Computed values

When a Zn_Al-Cu_i pair in alpha-Al2O3 (charge +1, spin 1/2, about C1 symmetry, nucleus: Cu with 6 O at 1.95 to 2.09 Å, 1 Zn at 2.18 Å and 1 Al at 2.28 Å, part of the defect and with the most spin) is calculated with PBEsol on HSE06 geometries (remark: transition-metal guests' couplings missed their lab check; much of the isotropic part may be the PAW potential's error; the orbital term is left out, and may be large), the ⁶³Cu isotropic hyperfine constant is -191 MHz.

When Cu on Zn's site next to N on O's site in wurtzite ZnO (space group P63mc) (charge -1, spin 1/2, about C3v symmetry, nucleus: Cu with 1 N at 1.87 Å and 3 O at 2.04 Å, part of the defect and with the most spin) is calculated with r2SCAN on HSE06 geometries (remark: transition-metal guests' couplings missed their lab check; much of the isotropic part may be the PAW potential's error; the orbital term is left out, and may be large), the ⁶³Cu isotropic hyperfine constant is 60.7 MHz.